Simulation summary

* ThAg2 in I4/mmm: GGA-PBEsol total magnetic moment per atom 0.0 Bohr magnetons per atom
* Rb3Co2H9 in R3m: r²SCAN total magnetic moment per atom 0.0 Bohr magnetons per atom
* Rb3SnBiH2 in R3m: r2SCAN+rVV10 total magnetic moment per atom 0.0 Bohr magnetons per atom
* Sc5N4S in R-3m: r²SCAN total magnetic moment per atom 0.0 Bohr magnetons per atom
* antifluorite Li2S in Fm-3m: HSE total magnetic moment per atom 0.0 Bohr magnetons per atom
* SnPo2 in P-3m1: r²SCAN total magnetic moment per atom 0.0 Bohr magnetons per atom
* ThTaN3 in R3c: r²SCAN total magnetic moment per atom 0.0 Bohr magnetons per atom
* KPt in P6_3/mmc: r2SCAN+rVV10 total magnetic moment per atom 0.0 Bohr magnetons per atom
* NaMg2Se2Cl in Cmc2_1: r²SCAN total magnetic moment per atom 0.0 Bohr magnetons per atom
* BaIn2Te4 in Ama2: r2SCAN+rVV10 total magnetic moment per atom 0.0 Bohr magnetons per atom
* LiTe3 in Im-3m: r2SCAN+rVV10 total magnetic moment per atom 0.0 Bohr magnetons per atom
* Ag2HgI3Cl in P1: r²SCAN total magnetic moment per atom 0.0 Bohr magnetons per atom